DFT results

At the DFT-PBEsol level, the band of the Si-Cl stretch of Cl bonded to Si (2 modes per cell) at the reacting site after the step SiH2Cl2(g) → SiH2Cl* + Cl* (at the two atoms of one dimer (bare Si and bare Si)) on H/Si(001)-(2×1) (fully covered apart from the reacting sites) (in-plane cell area of 2.4 nm²) (remark: not checked against measurements; the product may have lower forms; rough, from few k-points) shows an IIR per cell (in-plane, x + y) of 63 km/mol.

At the r²SCAN+rVV10 level, the band of the Si-O stretch of OH bonded to Si (mixed with the bend of OH bonded to Si; motion of the slab's own bonds; the higher in wavenumber of 2 such; 6 modes per cell) at the reacting site before the step O-HfCl3* + Me2NNH2 → O-HfCl2(NHNMe2)* + HCl (earlier: HfCl4 binds at O-H and loses Cl as HCl) on (101) surface of α-cristobalite SiO2 with 4.9 Q³ silanols/nm² (in-plane cell area of 1.6 nm²) (remark: not checked against measurements) shows an IR intensity per cell with the field normal to the surface of 330 km/mol.

At the r²SCAN+rVV10 level, the band of the symmetric Si-O stretch of O bonded to Ga and Si (mixed with the Ga-O stretch of O bonded to Ga and Si; one mode per cell) at the reacting site after the step O-H* + O-SiH2(NEt2)* → (O)2SiH2* + HNEt2 (earlier: SiH2(NEt2)2 binds at O-H and loses NEt2 as HNEt2) on OH-terminated amorphous InGaZnO4 (6.9 OH nm⁻²) (in-plane cell area of 1.2 nm²) (remark: not checked against measurements; one small patch, and a learned potential made the glass; the product may have lower forms) shows an IR intensity per cell with the field normal to the surface of 57 km/mol.

At the DFT-PBEsol level, the band of the symmetric C-H stretch of CH2 bonded to C and S (one mode per cell) at the reacting site after the step EtSH → SEt* + H* (EtSH dissociates at a bond to H) on clean W(110) (in-plane cell area of 1.1 nm²) (remark: not checked against measurements; the product may have lower forms) shows an IR intensity per cell with the field normal to the surface of 0.5 km/mol.